Calculated properties

| compound | space group | method | ⟨d⟩ from the Mo site to its 6 NNs [Å] |
|---|---|---|---|
| W2TiMoO8 | Cm | DFT (r2SCAN) | 2.045 |